Calculated properties

Within r²SCAN+rVV10, a 5-atom antimony cluster adsorbed on the α-cristobalite SiO2(101) surface bearing 2.4 trimethylsiloxy and 2.4 OH groups per nm² (lowest total energy among the structures sampled, no cluster-surface reaction) (remark: this method missed its lab check; an atom lies within the surface; includes the cost of raising sunken adatoms to the surface) is found to have an Eb = [n E_adatom/slab − E_cluster/slab − (n − 1) E_slab]/n of 2.00 eV.
Within RPBE, a 3-atom Sb cluster on Ag(111) (lowest form found, unreacted with the surface) (remark: the same calculation in r2SCAN+rVV10 missed its lab check) is found to have an Eb = [n E_adatom/slab − E_cluster/slab − (n − 1) E_slab]/n of 0.43 eV, a detachment energy of one atom to an isolated adatom of 0.81 eV and a binding energy per atom relative to free atoms (positive = bound) of 2.47 eV.
Within r²SCAN+rVV10, Ag_3 cluster on bare TiSi2(001) with the C54 (Strukturbericht) structure (lowest-energy motif found, surface reactions not excluded) (remark: this method missed its lab check; may include a change of the surface itself; it reacts with the surface, and a lower structure may well be missing; the thin slab distorts; the surface is metastable, as it has a lower form) is found to have an Eb = [n E_adatom/slab − E_cluster/slab − (n − 1) E_slab]/n of -0.26 eV, an E_f/atom, referenced to the bulk metal of 0.32 eV and a binding energy per atom relative to free atoms (positive = bound) of 2.85 eV.
a 5-atom Sn cluster on monolayer 1T-SnS2 (lowest form found, unreacted with the surface) was studied in r²SCAN+rVV10 (remark: this method missed its lab check), where its Eb = [n E_adatom/slab − E_cluster/slab − (n − 1) E_slab]/n equals 0.40 eV, its detachment energy of one atom to an isolated adatom equals 0.24 eV, its binding energy per atom relative to free atoms (positive = bound) equals 2.72 eV and its E_frag (3 + 2 atoms, fragments adsorbed) equals 1.03 eV.
a 4-atom Al cluster on Si(111), with one H on each top Si atom (lowest form found, unreacted with the surface) was studied in r²SCAN+rVV10 (remark: this method missed its lab check; the intact adatom is only metastable; rests on an intact structure that is metastable against reacting with the surface; the flat form may be barely stable, or a saddle; the flat form isn't level), where its Eb = [n E_adatom/slab − E_cluster/slab − (n − 1) E_slab]/n equals 1.09 eV and its detachment energy of one atom to an isolated adatom equals 2.13 eV.
a 3-atom Rh cluster on bare wurtzite ZnO(10-10) (lowest form found, unreacted with the surface) was studied in GGA-PBEsol (remark: the same calculation in r2SCAN+rVV10 missed its lab check; the intact adatom is only metastable), where its Eb = [n E_adatom/slab − E_cluster/slab − (n − 1) E_slab]/n equals 1.35 eV.
Al3 cluster adsorbed on clean RuAl(110) (lowest total energy among the structures sampled, no cluster-surface reaction) was studied in RPBE (remark: the same calculation in r2SCAN+rVV10 missed its lab check), where its Eb = [n E_adatom/slab − E_cluster/slab − (n − 1) E_slab]/n equals 0.03 eV, its detachment energy of one atom to an isolated adatom equals 0.03 eV, its E_f/atom, referenced to the bulk metal equals -0.64 eV and its binding energy per atom relative to free atoms (positive = bound) equals 3.80 eV.
Within GGA-PBEsol, Nb5 cluster adsorbed on clean ZrN(100) (lowest total energy among the structures sampled, no cluster-surface reaction) (remark: the same calculation in r2SCAN+rVV10 missed its lab check) is found to have an Eb = [n E_adatom/slab − E_cluster/slab − (n − 1) E_slab]/n of 1.66 eV, a detachment energy of one atom to an isolated adatom of 1.29 eV, an E_f/atom, referenced to the bulk metal of 1.48 eV and an E_frag (3 + 2 atoms, fragments adsorbed) of 2.32 eV.
Sn4 cluster adsorbed on clean TiC(100) (lowest total energy among the structures sampled, no cluster-surface reaction) was studied in RPBE (remark: the same calculation in r2SCAN+rVV10 missed its lab check), where its Eb = [n E_adatom/slab − E_cluster/slab − (n − 1) E_slab]/n equals 0.89 eV, its detachment energy of one atom to an isolated adatom equals 1.25 eV, its binding energy per atom relative to free atoms (positive = bound) equals 3.04 eV and its E_frag (2 + 2 atoms, fragments adsorbed) equals 1.18 eV.